First-principles data

At the GGA-PBE level, LuScGaN3 [I4mm] shows a computed band gap of 0.3 eV. At the revPBE level, Cr3FeAs4 [P2/m] shows a density of states within about 0.2 eV of the Fermi level of 0.615 states/eV per atom, a spin polarisation near the Fermi level of 12.09 % and a largest spin moment on one atom of 2.350 μB. At the GGA-PBE level, TiTaO4 [Cmmm] (external pressure of 15 GPa) shows a density of states within about 0.2 eV of the Fermi level of 0.563 states/eV per atom. According to GFN1-xTB (tight binding), WSSe [Pm] (-3.6% equibiaxial strain in (001)) has an energy relative to the unstrained cell of 34.24 meV/atom and a mean in-plane stress, positive in tension of -9.154 GPa. According to rev-vdW-DF2, Sc2Ge2O5 [P-3m1] has a lattice constant a of 3.256 Å, a lattice constant c of 12.83 Å, a density of 4.443 g/cm³ and a mean distance to the nearest neighbour of 2.202 Å. At the SevenNet-0 (machine-learned potential) level, LiInSn2O6 [R3] shows a bulk modulus of 113 GPa. According to GGA-PBEsol, Al3PAsSb [Imm2] has a density of 3.557 g/cm³, a mean distance to the nearest neighbour of 2.468 Å, a lattice constant a of 4.084 Å, a lattice constant b of 4.086 Å, a lattice constant c of 17.27 Å and a mean distance from the Al site to its 4 nearest neighbours of 2.501 Å. According to GGA-PBE, CoAgCu2 [C2/m] (+1% equibiaxial strain in (001)) has a volume of 13 Å³ per atom. According to GGA-PBEsol, AgAl3 [Cmmm] has a density of states within about 0.2 eV of the Fermi level of 0.346 states/eV per atom and a mean Fermi velocity of 10.38 10⁵ m/s. According to GGA-PBEsol, CaZn3O4 [I-42m] (under uniaxial strain of +1% in the [100] direction) has a volume of 13 Å³ per atom. At the revTPSS level, 1T-platinum ditelluride (remark: doubtful) shows a mean Fermi velocity of 5.382 10⁵ m/s. According to GGA-PBEsol, Li2CrF6 [P42/mnm] (under uniaxial strain of +0.5% in the [001] direction) has a mean transverse strain of -0.103 %.